{"compound": "Al4N3P", "space_group": "Amm2, orthorhombic", "method": "r2SCAN", "remark": "doubtful: the result may have an error that comes from the set-up or the analysis", "mean first-shell distance at the Al site [Å]": 1.998}